Calculated properties

When SnSi5Ge6 (C2, no. 5) (+2% biaxial (010) strain at constant perpendicular cell length) is calculated with DFT (PBEsol) (remark: doubtful: the gap is so narrow that the bands may be inverted), the electron band mass is 0.27 mₑ.
We ran DFT (PBE) on elpasolite Cs2NaInCl6 and found that its electron band mass is 0.44 mₑ.
We ran PBEsol+D3 on RbSO2F (P21/m, no. 11) ((001) in-plane biaxial strain of +1%) (remark: doubtful) and found that its electron band mass is 1.97 mₑ.
When cubic perovskite RbPbCl3 (Pm-3m) (at 1 GPa) is calculated with GLLB-SC, the electron band mass is 0.29 mₑ.
When LiCaAlF6 (LiCAF) ((0001) in-plane biaxial strain of +1.5%) is calculated with DFT-LDA, the electron band mass is 0.57 mₑ.
We ran GLLB-SC on Mg3CdO4 (magnesium cadmium oxide) (Pm-3m, no. 221) and found that its electron band mass is 0.32 mₑ.
We ran RPBE on Ag3ClBr2 (P-3m1, no. 164) and found that its electron band mass is 0.24 mₑ.
We ran DFT (PBE) on GeSi3 (P3) (remark: doubtful) and found that its electron band mass is 0.26 mₑ.
When LiZnPO4 (I-4, no. 82) (+2% strain along the [001] axis, no transverse cell relaxation) is calculated with DFT (PBEsol), the electron band mass is 0.53 mₑ.
We ran DFT (PBEsol) on MgZnGaAl3O8 (R3m, no. 160) ((0001) in-plane biaxial strain of +1.6%) and found that its electron band mass is 0.32 mₑ.
We ran SCAN on InAlSb2 (indium aluminum antimonide) (P-4m2, no. 115) (sheared by +4.5% between the [001] and [110] axes) and found that its electron band mass is 0.05 mₑ.
When Ga3PAs2 (P3m1, no. 156) (using the Al3PAs2 cell parameters) is calculated with AM05, the electron band mass is 0.08 mₑ.